Simulation summary

| formula | case | functional | remark | ΔE‡ (from the adsorbed state) [eV] | apparent activation energy relative to the separated reactants [eV] |
|---|---|---|---|---|---|
| noncrystalline SiO2 with a surface Si-CH3 concentration of 4.1 per nm² | reaction HfCl4 → HfCl3* + Cl* (opening one of the surface's Si-O bonds), simulation cell cross-section 1.45 nm² | HSE06-D3(BJ)//r2SCAN+rVV10 | r2SCAN+rVV10 missed its lab check on barriers; an unconfirmed saddle; may include the release of crowding strain; one patch of a glass that a learned potential made; the slab may have a lower form | 1.93 | 0.88 |